| formula | symmetry | case | observed | method | result |
|---|---|---|---|---|---|
| MnV2O5 | Cc | - | - | r2SCAN+U | mass density 4.68 g cm⁻³; E_compound − E_competing phases 37 meV/atom |
| Bi₂BaRbO₆ | Fm3̄m | - | - | DFT-r2SCAN | mass density 7.75 g cm⁻³; atomisation energy per atom 4.08 eV per atom; density of states at the Fermi level 0.07 per eV per atom |
| SrCsF₃ | P4/mbm | - | - | DFT-r2SCAN | mass density 4.30 g cm⁻³; E_compound − E_competing phases 16 meV/atom; atomisation energy per atom 4.69 eV per atom |
| MnAsTe | P2₁3 | - | - | DFT-r2SCAN | mass density 6.15 g cm⁻³; atomisation energy per atom 3.10 eV per atom; density of states at the Fermi level 0.29 per eV per atom |
| Ti5NiSb3 | P63/mcm | - | - | DFT-r2SCAN | mass density 7.06 g cm⁻³; E_compound − E_competing phases 4 meV/atom; atomisation energy per atom 4.54 eV per atom; density of states at the Fermi level 0.65 per eV per atom |
| KTiVO5 | Pmn21 | - | - | r2SCAN+rVV10 | mass density 3.26 g cm⁻³; atomisation energy per atom 5.93 eV per atom |
| Ho₂CaS₄ | I4̄2d | without spin polarization | Ho2CaS4 (orthorhombic, Pnma): density 5.1 g/cm³ | DFT-PBE | mass density 5.67 g cm⁻³ |
| Mn₃SrO₄ | Pmmm | - | - | r2SCAN+U | mass density 5.24 g cm⁻³ |
| CoCsCl₄ | I4₁/a | - | - | r2SCAN+U | mass density 2.70 g cm⁻³; E_compound − E_competing phases 68 meV/atom |
| Mn₂MgO₄ | Imma | - | - | r2SCAN+U | mass density 4.42 g cm⁻³; E_compound − E_competing phases 28 meV/atom |
| AlNi₆Ti | P4/mmm | - | - | DFT-PBEsol | mass density 8.01 g cm⁻³; density of states at the Fermi level 0.74 per eV per atom |
| Cs2LiLaBi2 | P-4m2 | - | - | DFT-r2SCAN | mass density 5.25 g cm⁻³; E_compound − E_competing phases -6 meV/atom; atomisation energy per atom 2.72 eV per atom |